Simulation summary

Calculations on HfNi4 (I4/m) with r2SCAN yield an elastic constant C33 of 241.7 GPa, an elastic constant C44 of 90.88 GPa, a Poisson's ratio (Hill average) of 0.371, a longitudinal speed of sound in a polycrystal of 4.916 km/s, a transverse speed of sound in a polycrystal of 2.227 km/s and an elastic Debye temperature of 323.9 K.
With PBEsol, we obtain for In2AlAs3 (P-3m1) an elastic constant C33 of 96.20 GPa, an elastic constant C44 of 37.15 GPa, a Poisson's ratio (Hill average) of 0.354, a longitudinal speed of sound in a polycrystal of 4.143 km/s, a transverse speed of sound in a polycrystal of 1.969 km/s and an elastic Debye temperature of 238.7 K.
Calculations on Hf6AlAs2 (P-62m) with PBEsol yield an elastic constant C33 of 191.1 GPa, an elastic constant C44 of 85.50 GPa, a highest zone-centre vibration of the computed cell of 444.1 cm⁻¹, a Poisson's ratio (Hill average) of 0.273, a longitudinal speed of sound in a polycrystal of 4.411 km/s and a transverse speed of sound in a polycrystal of 2.465 km/s.
With PBEsol, we obtain for Nb7Ru (I4/mmm) an elastic constant C33 of 323.8 GPa, an elastic constant C44 of 56.77 GPa, a Poisson's ratio (Hill average) of 0.345, a longitudinal speed of sound in a polycrystal of 5.657 km/s, a transverse speed of sound in a polycrystal of 2.750 km/s and an elastic Debye temperature of 358.6 K.
Calculations on Zr3PtCu2Al3 (P-62m) with PBEsol yield an elastic constant C33 of 218.4 GPa, an elastic constant C44 of 103.3 GPa, a Poisson's ratio (Hill average) of 0.272, a longitudinal speed of sound in a polycrystal of 5.726 km/s, a transverse speed of sound in a polycrystal of 3.205 km/s and an elastic Debye temperature of 416.2 K.
With PBEsol, we obtain for PtNi3Ge2 (P4mm) an elastic constant C33 of 338.0 GPa, an elastic constant C44 of 2.25 GPa and a Poisson's ratio (Hill average) of 0.447.
Calculations on Ca4Au2Ge (R-3m) with PBEsol yield an elastic constant C33 of 69.65 GPa, an elastic constant C44 of 26.35 GPa, a Poisson's ratio (Hill average) of 0.268, a longitudinal speed of sound in a polycrystal of 3.595 km/s, a transverse speed of sound in a polycrystal of 2.024 km/s and an elastic Debye temperature of 226.8 K.
Calculations on PdNi2Ge2Si (P4mm) with PBEsol yield an elastic constant C33 of 277.7 GPa, an elastic constant C44 of 49.04 GPa, a Poisson's ratio (Hill average) of 0.352, a longitudinal speed of sound in a polycrystal of 5.180 km/s, a transverse speed of sound in a polycrystal of 2.476 km/s and an elastic Debye temperature of 346.0 K.